First-principles data

BEEF-vdW predicts that a neutral Cl monovacancy (site 2 of 2) in CaInCl3 (calcium indium chloride) (#63) (30-atom supercell, referenced to the pure elements) (remark: doubtful: it includes the strain energy of another functional's geometry) has a defect formation energy of 4.12 eV.
optB88-vdW predicts that a neutral Nb monovacancy (14-fold site) in intermetallic Ta4Nb3V (#123) (32-atom supercell, referenced to the pure elements) (remark: doubtful: it includes the strain energy of another functional's geometry) has a defect formation energy of 2.72 eV.
GGA-PBEsol predicts that neutral Au on the Pd site in intermetallic Zr2PdAu (#123) (32-atom supercell, referenced to the pure elements) has a defect formation energy of 0.16 eV.
PET-OMat-S (machine-learned potential) predicts that a neutral Cr monovacancy in ZrCrB (zirconium chromium boride) (#129) (24-atom supercell, referenced to the pure elements) has a defect formation energy of 2.02 eV.
MACE-MPA-0+D3(BJ) (machine-learned potential) predicts that neutral P on the In site (site 1 of 3) in ordered In0.875Al0.125P (#42) (32-atom supercell, referenced to the pure elements) has a defect formation energy of 1.67 eV.
LDA predicts that neutral In on the Co site in intermetallic CoCuIn2 (#191) (36-atom supercell, referenced to the pure elements) (remark: doubtful: it includes the strain energy of another functional's geometry) has a defect formation energy of -0.09 eV.
LDA gives a neutral Se monovacancy (site 3 of 3) in Sc6BSe5 (#12) (36-atom supercell, referenced to the pure elements) (remark: doubtful: it includes the strain energy of another functional's geometry) a defect formation energy of 4.44 eV.
PET-OMAD-S (machine-learned potential) predicts that neutral As on the Ga site (site 1 of 2) in In3Ga2AlAs6 (indium gallium aluminum arsenide) (#6) (24-atom supercell, referenced to the pure elements) has a defect formation energy of 1.59 eV.
LDA predicts that a neutral O monovacancy (site 1 of 3) in YGaO3 (yttrium gallium oxide) (#15) (40-atom supercell, referenced to the pure elements) (remark: doubtful: it includes the strain energy of another functional's geometry) has a defect formation energy of 5.49 eV.
LDA predicts that a neutral P vacancy (site 3 of 4) in Ga3Al5P4As4 (R3m) (48-atom cell, from the pure elements) (remark: doubtful: it includes the strain energy of another functional's geometry) has a defect formation energy of 3.65 eV.
GGA-PBEsol predicts that a neutral Al vacancy in PtAuAl4 (P4/mmm) (24-atom cell, from the pure elements) has a defect formation energy of 2.04 eV.
LDA predicts that neutral Ni on the Y site in intermetallic Y2Ir3NiAl4 (#115) (30-atom supercell, referenced to the pure elements) (remark: doubtful: it includes the strain energy of another functional's geometry) has a defect formation energy of 4.16 eV.
HSE gives a neutral Cu interstitial in ordered Ge0.75Si0.25 (#63) (supercell size: 32 atoms, chemical potential limit: Ge-rich) (remark: doubtful: it includes the strain energy of another functional's geometry) a defect formation energy of 1.96 eV.
GGA-PBEsol predicts that a neutral Hg-on-S antisite (next to 1 Cd and 3 Hg) in CdHg2S3 (Cm) (30-atom cell, from the pure elements) has a defect formation energy of 2.41 eV.
r²SCAN predicts that neutral Te on the In site (6-fold site) in a sheet of BiIn3Te6 (bismuth indium telluride) (40-atom supercell, referenced to the pure elements) has a defect formation energy of 1.86 eV.
r²SCAN predicts that a neutral H monovacancy in HInO2 (#198) (64-atom supercell, referenced to the pure elements) has a defect formation energy of 2.62 eV.
HSE predicts that a neutral Hg interstitial in MgCdHgTe3 (P-4m2) (24-atom cell, from the pure elements) (remark: doubtful: it includes the strain energy of another functional's geometry) has a defect formation energy of 1.77 eV.
r²SCAN predicts that a neutral Ge monovacancy in LaFeRuGe2 (lanthanum iron ruthenium germanide) (#119) (25-atom supercell, referenced to the pure elements) (remark: doubtful: the cells may be in different spin or electronic states, so their differences needn't come from the stated change) has a defect formation energy of 1.29 eV.
MACE-MPA-0 (machine-learned potential) predicts that a neutral native C interstitial in Nb10Si6C (#162) (34-atom supercell, referenced to the pure elements) has a defect formation energy of -0.92 eV.
r²SCAN predicts that a neutral native Cu interstitial in Rb2CuBr3 (rubidium copper bromide) (#62) (48-atom supercell, referenced to the pure elements) has a defect formation energy of 3.20 eV.
SG4 predicts that a neutral Se monovacancy (site 2 of 4) in PbCd5S2Se4 (#8) (36-atom supercell, referenced to the pure elements) (remark: doubtful: it includes the strain energy of another functional's geometry) has a defect formation energy of 3.02 eV.
r2SCAN+rVV10 predicts that a neutral P vacancy (site 4 of 5) in B6P5As (Cm) (24-atom cell, from the pure elements) (remark: doubtful: it includes the strain energy of another functional's geometry) has a defect formation energy of 4.89 eV.
SevenNet-l3i5 (machine-learned potential) predicts that a neutral Mg monovacancy (site 3 of 3) in ordered Mg0.875Zn0.125 (#156) (supercell size: 72 atoms, chemical potential limit: Mg-rich) has a defect formation energy of 0.56 eV.
r2SCAN+rVV10 predicts that a neutral C interstitial in La2ZnSi (lanthanum zinc silicide) (#11) (32-atom supercell, referenced to the pure elements) has a defect formation energy of 0.50 eV.
GGA-PBEsol predicts that a neutral Cu monovacancy in intermetallic MnCu4ZnAl2 (#123) (32-atom supercell, referenced to the pure elements) has a defect formation energy of 0.92 eV.
GGA-PBEsol gives a neutral La monovacancy in La2Pd4Ge3Si (#115) (30-atom supercell, referenced to the pure elements) a defect formation energy of 4.57 eV.
optB86b-vdW predicts that a neutral Pb monovacancy (site 1 of 3) in MgPb3S3Se (#1) (32-atom supercell, referenced to the pure elements) (remark: doubtful: it includes the strain energy of another functional's geometry) has a defect formation energy of 2.33 eV.
GGA-PBEsol gives neutral Ga on the Bi site in Ga2BiSbO8 (#65) (48-atom supercell, referenced to the pure elements) (remark: doubtful) a defect formation energy of 0.39 eV.
PET-OMat-S (machine-learned potential) predicts that a neutral C interstitial in intermetallic CaCu12 (#12) (supercell size: 26 atoms, chemical potential limit: Ca-rich) has a defect formation energy of 1.83 eV.
r2SCAN+rVV10 predicts that a neutral Ar interstitial in Ba4Cu3O6Se (Im-3m) (28-atom cell, from the pure elements) has a defect formation energy of 4.15 eV.
GGA-PBEsol gives a neutral Mn vacancy in CeCr4Mn3O12 (Im-3) (40-atom cell, from the pure elements) (remark: not the ground state) a defect formation energy of 1.78 eV.
OFR2 gives a neutral Ti monovacancy in K2TiS3 (potassium titanium sulfide) (#15) (24-atom supercell, referenced to the pure elements) (remark: doubtful: it includes the strain energy of another functional's geometry) a defect formation energy of 6.20 eV.